DFT results

Within PBEsol, N in an interstitial site of the Σ3 (111)[1-10] symmetrical tilt boundary in CsCl-structured RhAl (one solute atom per 0.61 nm²) (remark: not checked against measurements) is found to have a segregation energy for the energetically preferred site, interstitial solute in bulk RhAl as reference (negative = stable segregation) of -1.26 eV. Within PBEsol, interstitial B at the coincidence interface of RhAl(110) with O-terminated α-quartz SiO2(0001) (one solute atom per 1.25 nm², matched at 10:6 surface cells, rotated by 0°, SiO2 strained by 0.9% and -1.1%) (remark: not checked against measurements; an idealized interface, with no sites tried inside the SiO2; the partner has distorted; a lower structure may exist) is found to have a segregation energy for the energetically preferred site, interstitial solute in bulk RhAl as reference (negative = stable segregation) of -4.70 eV.